DFT results

GGA-PBEsol gives LiKSO₄ [F4̄3m, No. 216] an electron effective mass of 0.64 mₑ.
rVV10 gives SnAu₂Te₃ [Cmc2₁, No. 36] a density of states N(E) averaged over approximately EF ± 0.4 eV of 0.469 states/eV per atom.
DFT-LDA predicts that ε-Bi₂O₃ [Pccn, No. 56] (+3% (100) biaxial strain) has an E(ε) − E(0) of 8.381 meV per atom and an average in-plane normal stress (+ tensile, − compressive) of 2.553 GPa.
GGA-PBEsol predicts that Cd3HgF8 [Pm] has an average high-frequency dielectric constant of 3.424 and a long-wavelength index of refraction (isotropic average) of 1.851.
PET-MAD-S 1.6+D3(BJ) (machine-learned potential) predicts that Hf₂SiS₆ [P3̄1m, No. 162] has a κl,avg (300 K) of 4.375 W/m-K, a κ_lat ⊥ c at room temperature of 5.864 W/m-K, a c-axis phonon thermal conductivity κph at room temperature of 1.397 W/m-K and a κl,avg (300 K, no isotope scattering) of 4.387 W/m-K.
r2SCAN meta-GGA gives Fe4PdPt3 [I4/mmm] a computed energy gap of 0.00 eV.
r2SCAN+D3(BJ) gives HgNb₂Cl₆ [C2/m, No. 12] a mean distance between the mercury site and the 6 closest atoms of 3.328 Å.
HISS predicts that Nb₄Ta₃Ti [P4/mmm, No. 123] has a volume per atom of 17.9 Å³/atom.
GW (G₀W₀@r2SCAN) gives HgInPSe [R3m] a computed energy gap of 0.51 eV.
HSE06+D3(BJ) predicts that Pt₃Se₄Te₂ [P3m1, No. 156] (under an applied pressure of 0.5 GPa) has a volume per atom of 20.1 Å³/atom.
rVV10 gives Bi₂Ba₃Se₆ [R3̄m, No. 166] a lowest Γ-point phonon frequency excluding acoustic modes (imaginary reported as negative) of 21.79 cm-1.
PET-OMat-S (machine-learned potential) gives ZnCuNiTi [F4̄3m, No. 216] a bulk modulus of 141 GPa.
r2SCAN meta-GGA gives Pb₄MgS₅ [R3m, No. 160] a lowest Γ-point phonon frequency excluding acoustic modes (imaginary reported as negative) of -25.33 cm-1.
GFN1-xTB (tight binding) gives SbB₃P₂As₂ [P3m1, No. 156] a lowest Γ-point phonon frequency excluding acoustic modes (imaginary reported as negative) of 48.92 cm-1.
PET-OMat-S (machine-learned potential) gives Ga₃Co₂Mn [P4/mmm, No. 123] (-2.4% (110) biaxial strain) an E(ε) − E(0) of 11.06 meV per atom and an average in-plane normal stress (+ tensile, − compressive) of -6.195 GPa.
SevenNet-0 (machine-learned potential) predicts that Cu₅Pd₃ [Cmmm, No. 65] (uniaxial [001] strain of +0.8%) has a volume per atom of 13.4 Å³/atom.
MACE-MPA-0 (machine-learned potential) predicts that Hf₃MgO₄ [Pm3̄m, No. 221] has a longitudinal acoustic velocity (polycrystalline average) of 5.757 km/s, a transverse acoustic velocity vT in polycrystalline form of 1.935 km/s and an elastic Debye temperature θD of 292.9 K.
r2SCAN meta-GGA predicts that AgLaBaS₃ [Cmcm, No. 63] has a lowest Γ-point phonon frequency excluding acoustic modes (imaginary reported as negative) of 48.24 cm-1.
revPBE0 predicts that Al₂Na₂Po₃Te [Fmm2, No. 42] has a volume per atom of 31.6 Å³/atom.
r2SCAN+rVV10 predicts that Ti₂HfTe₆ [P3̄1m, No. 162] has a volume per atom of 28.5 Å³/atom.
HISS+SOC gives Sc2InN3 [Cmcm] a volume per atom of 11.6 Å³/atom.
r2SCAN-L predicts that Hf3ZrN4 [Pmmm] has a ΔHf of -1.87 eV per atom.
HISS predicts that Al₃N₂As [I4̄m2, No. 119] has a lowest Γ-point phonon frequency excluding acoustic modes (imaginary reported as negative) of 154.8 cm-1.
r2SCAN+SOC predicts that AlCuNb [P4/nmm, No. 129] has a volume per atom of 15.3 Å³/atom.